Crystal, Symmetry, System, Theory, Remark, Result
Ar transport along the Σ11 (113)/[1-10] symmetric tilt grain boundary in face-centred cubic Rh, -, -, DFT-PBEsol, the same calculation in r2SCAN missed its lab check, solute segregation energy from the preferred site in bulk rhodium (negative for binding) -0.87 eV
RhCl3* decomposition to RhCl2* + Cl* over Al/Rh-terminated RhAl(110) with 15.8 atoms/nm² of predeposited rhodium, -, slab cell with a surface area of 1.01 nm², optB88-vdW//rev-vdW-DF2, the same calculation in rev-vdW-DF2 missed its lab check on clean surfaces' barriers; the surface itself rearranges; it may split as it lands, activation barrier relative to the adsorbed reactant 0.19 eV
2H-aluminum nitride, -, "As at the Al position, overall spin moment 0 μB when the defect charge is 0, 1 μB when it is -1", DD-r2SCAN, one charge is never the lowest (negative U); such values missed their lab check, "ΔE_rel at q = 0, initial geometry q = -1 1.70 eV; S (q = 0, from the q = -1 geometry) 37; effective mode energy in charge state 0, one-dimensional 0/-1 configuration coordinate 43 meV; ΔE_rel at q = -1, initial geometry q = 0 1.60 eV; S (q = -1, from the q = 0 geometry) 47; effective mode energy in charge state -1, one-dimensional 0/-1 configuration coordinate 31 meV"
gas-phase dissociation PdF(acac) → Pd(acac) + F, -, acac: acetylacetonato, ωB97M-V//ωB97X-D3(BJ), not checked against measurements, bond dissociation energy (BDE) at 0 K 3.42 eV
amorphous In-Ga-O with In:Ga = 1:1, -, "O atom (bonded to 2 In and 1 Ga; 3.41 Å from the defect) at an O vacancy with one H 3.3 Å away (charge -1; as H on metal; the missing O was bonded to 1 In and 2 Ga; the metals nearest to the vacant site are In at 1.5 Å, Ga at 1.7 Å, Ga at 2.7 Å, Ga at 3.5 Å and In at 3.7 Å)", LAK on r2SCAN geometries, "such values missed their lab check; a learned potential made the glass; metals trap two of the electrons, and in HSE06 such forms are almost never as stable as charge +1", oxygen-17 quadrupolar coupling C_Q 5.06 MHz
molybdenum monocarbide, P-6m2, "vacancy-mediated Ge diffusion, on the Mo sublattice, in a pair with one Mo vacancy", DFT-r2SCAN, not checked against measurements; activation energies built on it missed their lab check, "migration barrier within the (001) plane 2.81 eV; Em (3D), upper bound 3.55 eV; highest saddle-point energy for solute jumps, relative to the most stable solute–vacancy pair 0.54 eV"
(0001)-oriented wurtzite AlN between shorted (110)-oriented tungsten electrodes, -, "8 cation planes thick, bcc W strained to fit the film, abrupt single-domain model, polarized from bottom to top, with one N vacancy in the outermost layer at the bottom interface, one per 42 Å², neutral cell", r2SCAN+rVV10, not checked against measurements, distance of the closest tungsten atom from the vacancy site in the optimised geometry 1.97 Å; distance of the closest nitrogen atom from the vacancy site in the optimised geometry 2.85 Å; distance of the closest aluminum atom from the vacancy site in the optimised geometry 1.71 Å
wurtzite AlN with 16.7% Zn and 16.7% Si on the cation sublattice, -, "(0001)-oriented film at +1% epitaxial strain, biaxial, one Al32Zn8Si8N48 special quasirandom structure, uniform switching through the hexagonal layered (h-BN-type) phase", DFT (LDA), not checked against measurements, polarisation switching barrier 415.8 meV per formula unit; E_reversed − E_initial (dopants fixed in place) 0.0 meV per formula unit; spontaneous polarization Ps (half the switched charge along c) 135.1 μC cm⁻²